First-principles data

At the LDA level, C4H8N3O4As (P1) (on the lattice of C4H8N3O4P) shows a harmonic average of the effective mass of holes over crystal directions of 4.775 m0.
At the r²SCAN level, Co2WGe3 (P-4m2) (on the lattice of Co2WSi3) shows an elastic stiffness coefficient c33 of 424.5 GPa, an elastic stiffness coefficient c44 of 58.52 GPa, a Poisson's ratio (Voigt–Reuss–Hill average) of 0.354, an isotropic aggregate V_P of 5.983 km/s, a shear sound speed (polycrystalline) of 2.843 km/s and a Θ_D (elastic) of 400.9 K.
According to LDA, BaPb2Te3 (P-3m1) has a Θ_D (elastic) of 179.7 K.
At the PBE0-1/3 level, Zn2As2O7 (P-1) shows a theoretical lowest direct bandgap of 5.990 eV and a median energy of optical excitations of 13.49 eV.
According to LDA (VWN), Zn2InSb2 (I4/mmm) (+2.4% biaxial strain in the (110) plane, other dimensions held) has a density of states within about 0.2 eV of the Fermi energy of 0.317 states/eV per atom.
According to r²SCAN, Ru6Al5Sn (Cmmm) has a cell volume per atom of 13.8 A^3/atom.
According to r²SCAN, HfTa2C (Cmmm) (Cmmm order with 44% unlike pairs) has a cell volume per atom of 15.9 A^3/atom.
At the r²SCAN level, LaYRh2In4 (C2/m) (at 4.5 GPa) shows a lattice constant a of 9.966 Å, a cell parameter along the b axis of 4.422 Å, a unit-cell edge length c of 15.59 Å, a D_calc of 8.632 g/cm3, a ⟨d_NN⟩ of 2.728 Å and a maximum first-shell bond length around rhodium of 3.192 Å.
According to HSE06+D3, CCl4 (Fdd2) has a theoretical lowest direct bandgap of 6.229 eV and a harmonic average of the effective mass of holes over crystal directions of 4.953 m0.
At the HSE06 level, Ru5Co3 (Im-3m) (remark: doubtful: it includes the strain energy of another functional's geometry) shows a formation enthalpy of 0.04 eV/atom.
At the r²SCAN level, a sheet of ScGeBiTe4 shows a m_e* of 0.51 m0.
According to r²SCAN, CdCuZn2O4 (P2/m) has a theoretical VBM–CBM gap of 0.00 eV.
According to PET-MAD-S 1.6 (machine-learned potential), RbLiTiF6 (P312) has a polycrystalline shear modulus in the Voigt-Reuss-Hill approximation of 13.67 GPa, a Hill Young's modulus E_H of 35.55 GPa, an elastic stiffness coefficient c11 of 52.31 GPa, an elastic stiffness coefficient c12 of 21.13 GPa, an elastic stiffness coefficient c13 of 19.03 GPa and an elastic stiffness coefficient c33 of 45.19 GPa.
According to PBEsol, La3GeS2 (C2/c) has a theoretical VBM–CBM gap of 0.00 eV.
According to MVS, ZrO5 (Cmcm) has a density of states within about 0.4 eV of the Fermi energy of 0.757 states/eV per atom.
At the r2SCAN+SOC level, Ba4Zr3S10 (I4/mmm) (-1.5% uniaxial strain along [110]) shows a cell volume per atom of 26.4 A^3/atom.
At the HSE06 level, NaLiMnS2 (Cm) shows a theoretical VBM–CBM gap of 3.59 eV.
At the HSE06 level, Zr3PdNi3P4 (Pm) (on the lattice of Zr3PdNi3As4) shows a theoretical VBM–CBM gap of 0.00 eV.
According to r²SCAN, GaAl2B2Sb5 (R3m) (R3m order with 30% unlike pairs) has a cell volume per atom of 24.8 A^3/atom.
At the r2SCAN+rVV10 level, NaIn4I5 (R-3m) (+3.6% biaxial strain in the (0001) plane, other dimensions held) shows a theoretical VBM–CBM gap of 1.71 eV.
At the PBEsol level, W2Nb3Ni (Pmmm) shows a cell volume per atom of 16.0 A^3/atom.
According to rMS-RPBEl, Ag2Sb2SeS5 (Cm) has a density of states within about 0.2 eV of the Fermi energy of 0.476 states/eV per atom.
At the PBEsol level, Ta4NbFe (C2/m) shows a density of states within about 0.2 eV of the Fermi energy of 0.738 states/eV per atom, a spin polarisation in the vicinity of the Fermi level of 0.04 % and a max. atomic spin moment m_s of 0.335 μB.
At the evGW0@r2SCAN level, SeO3 (P-421c) (at 6 GPa) shows a theoretical VBM–CBM gap of 5.42 eV.
According to HSE06, Ba2Pd3Bi3 (Immm) has a formation enthalpy of -0.84 eV/atom.
At the r2SCAN+rVV10 level, Si5H10N2Te2 (C2/c) (at 6 GPa) shows a m_e* of 0.88 m0.
According to LDA, Sc3PtAu2 (P4/mmm) (remark: doubtful) has a density of states within about 0.2 eV of the Fermi energy of 0.783 states/eV per atom.
At the PBEsol+SOC level, MnCo5Ga2 (I4/mmm) shows a net magnetization of 1.11 Bohr magnetons per atom.
According to r²SCAN, V4GaB (P4/mcc) has a theoretical VBM–CBM gap of 0.00 eV.
At the HSE06+BSE level, Sc2VPO8 (I-4m2) (at 3 GPa) shows a lowest direct exciton binding energy of 0.853 eV, an excitation energy of the lowest-lying bright excitonic state of 3.985 eV and a RI at 589 nm (incl. excitons) of 2.134.
At the r²SCAN level, Rb2MoWCl12 (R-3m) (+3% biaxial strain in the (0001) plane) shows a cell volume per atom of 29.6 A^3/atom.
According to r²SCAN, Sb2Al3PAs4 (Imm2) has a theoretical VBM–CBM gap of 0.00 eV.